DFT results

When Mn diffusion along the Σ7 (21-30)[0001] symmetric tilt grain boundary in hcp Ru is calculated with r2SCAN (remark: this method missed its lab check; may depend on the cell's width), the migration barrier of the Mn interstitial or interstitialcy (along [4-510]) is 3.38 eV.